Simulation summary

Calculations on a neutral Cr atom interacting with a neutral I atom in vacuum (lowest electronic state found, spin-unrestricted) with scalar-relativistic r2SCAN yield an expectation value of S² at a separation of 0.3 Å of 0.75, an expectation value of S² at a separation of 0.35 Å of 1.76, an expectation value of S² at a separation of 0.4 Å of 4.54, an expectation value of S² at a separation of 0.45 Å of 3.76, an expectation value of S² at a separation of 0.5 Å of 3.76 and an expectation value of S² at a separation of 0.6 Å of 3.76.